Calculated properties

- UO2(H2PO2)2·H2O (P21/c): r2SCAN+rVV10 rms displacement along one axis at 298 K (U) 0.122 Å, rms displacement along one axis at 298 K (H) 0.231 Å, rms displacement along one axis at 298 K (P) 0.146 Å, rms displacement along one axis at 298 K (O) 0.166 Å
- MgGaAlTe$_{3}$Se (P1), at 600 K: r2SCAN+rVV10 cubic forces at classical thermal displacements percent of harmonic 26, four phonon percent of heat carrying phonons scattering 15, tunnelling percent of conductivity 3
- Bi-IV: PBEsol+SOC resistivity at 300 K 170.0 μΩ cm [expt.: Bi (R-3m): resistivity = 117 μΩ cm (293 K)]
- CrThS3 (Pnma): r2SCAN and HSE06 highest polar longitudinal frequency 372 cm-1
- Lu3TaO7 (C2221): r²SCAN (remark: signs depend on the cell's orientation) second-harmonic coefficient (d14) -0.24 pm/V
- Li4(OH)3Br (P21/m): r²SCAN mean phonon frequency (Li) 417 cm-1, mean phonon frequency (O) 371 cm-1, mean phonon frequency (H) 1623 cm-1, mean phonon frequency (Br) 81 cm-1
- AgMg2InS4 (Cm): r²SCAN vibrational free energy (50 K) 38 meV/atom, vibrational free energy (100 K) 33 meV/atom, vibrational free energy (200 K) 15 meV/atom, vibrational free energy (298 K) -14 meV/atom, vibrational free energy (600 K) -142 meV/atom, vibrational free energy (1000 K) -372 meV/atom
- KOH (P2$_{1}$/c): r²SCAN strongest infrared line 3528 cm-1, strongest infrared line's intensity 260 km/mol, total infrared intensity 1028 km/mol, highest polar longitudinal frequency 3596 cm-1
- LaBiCu$_{2}$O$_{2}$Se$_{2}$ (P4mm): r²SCAN static permittivity 50.5
- NaNiH$_{3}$ (Pm$\bar{3}$m): r²SCAN (remark: without LO-TO splitting) top optical phonon 1405 cm⁻¹
- YMgAl (P$\bar{6}$2m): r²SCAN resistivity at 300 K 36.0 μΩ cm
- BaCaSiS$_{4}$ (P2$_{1}$/m), holes: r2SCAN+SOC Seebeck coefficient at 600 K (doping 1e+18 per cm³) 679 μV/K, Seebeck coefficient at 600 K (doping 1e+19 per cm³) 481 μV/K, Seebeck coefficient at 600 K (doping 1e+20 per cm³) 286 μV/K, Seebeck coefficient at 600 K (doping 1e+21 per cm³) 112 μV/K
- Mg2InSbN4 (Pmn21), electrons: HSE06+SOC Seebeck coefficient at 300 K (doping 1e+18 per cm³) -284 μV/K, Seebeck coefficient at 300 K (doping 1e+19 per cm³) -113 μV/K, Seebeck coefficient at 300 K (doping 1e+20 per cm³) -30 μV/K
- ZnF2 (Pbcn), holes: HSE06+SOC Seebeck coefficient at 900 K (doping 1e+18 per cm³) 939 μV/K, Seebeck coefficient at 900 K (doping 1e+19 per cm³) 740 μV/K, Seebeck coefficient at 900 K (doping 1e+20 per cm³) 542 μV/K, Seebeck coefficient at 900 K (doping 1e+21 per cm³) 343 μV/K
- La$_{3}$CuGeSe$_{7}$ (P6$_{3}$): r2SCAN+rVV10 and r2SCAN largest shear thickness coupling k2 5.1 %, largest clamped film e31f 0.72 C/m², largest harvesting figure 3.4 GPa
- SrB$_{2}$C$_{2}$ (I4/mcm): r²SCAN (remark: without LO-TO splitting) top optical phonon 1248 cm⁻¹